Ga₂HgGeAs₄ (space group I4̄2m), temperature: 300, grain: 50 by Boltzmann equation in PET-MAD, on a structure that the potential relaxed and DFT didn't → κ$_l$,avg (grain size 50 nm, 300 K, MLIP-BTE) 2.88 W m-1 K-1
Ir$_2$Fe$_2$BaSb$_{12}$ (space group C2/m), temperature: 300, grain: 50 by Boltzmann equation in PET-MAD, on a structure that the potential relaxed and DFT didn't → κ$_l$,avg (grain size 50 nm, 300 K, MLIP-BTE) 3.23 W m-1 K-1
TlAg2InO4 (space group P-3m1), temperature: 300, grain: 50 by Boltzmann equation in PET-MAD, on a structure that the potential relaxed and DFT didn't → κ$_l$,avg (grain size 50 nm, 300 K, MLIP-BTE) 4.20 W m-1 K-1
ThSrAs$_2$ (space group I4$_1$/amd), temperature: 300, grain: 50 by Boltzmann equation in PET-MAD, on a structure that the potential relaxed and DFT didn't → κ$_l$,avg (grain size 50 nm, 300 K, MLIP-BTE) 3.66 W m-1 K-1
Sn$_2$Mg$_2$ScLi (space group P$\bar{4}$m2), temperature: 300, grain: 50 by Boltzmann equation in PET-MAD, on a structure that the potential relaxed and DFT didn't → κ$_l$,avg (grain size 50 nm, 300 K, MLIP-BTE) 2.56 W m-1 K-1
NiRbIO$_6$ (space group P312), temperature: 300, grain: 50 by Boltzmann equation in PET-MAD, on a structure that the potential relaxed and DFT didn't → κ$_l$,avg (grain size 50 nm, 300 K, MLIP-BTE) 5.13 W m-1 K-1
Pt$_2$Y$_2$O$_7$ (space group Fd$\bar{3}$m), temperature: 300, grain: 50 by Boltzmann equation in PET-MAD, on a structure that the potential relaxed and DFT didn't → κ$_l$,avg (grain size 50 nm, 300 K, MLIP-BTE) 6.33 W m-1 K-1
Ru$_4$KSb$_9$Te$_3$ (space group R3), temperature: 300, grain: 50 by Boltzmann equation in PET-MAD, on a structure that the potential relaxed and DFT didn't → κ$_l$,avg (grain size 50 nm, 300 K, MLIP-BTE) 2.90 W m-1 K-1